Computed values

Formula; System; Theory; Remark; Initial-state contribution to the O 1s binding energy shift from the average over O atoms in the defect-free film [eV]; Initial-state O 1s core-level binding energy shift relative to the same atom in the defect-free structure [eV]
InGaZnO4 in the amorphous state; "O atom (bonded to 1 In, 1 Ga and 1 Zn; 3.33 Å from the defect) at an O vacancy holding one H (charge +1; as H on metal; the missing O was bonded to 1 In, 2 Ga and 1 Zn; nearest metals Ga at 1.9 Å, Zn at 2.1 Å, In at 2.3 Å, Ga at 2.5 Å and Ga at 2.9 Å)"; r2SCAN; "not checked against measurements; a learned potential made the glass; without the cell's charged background, about 0.2 eV higher per unit of positive charge; with the core hole its sign may differ"; 0.04; 0.16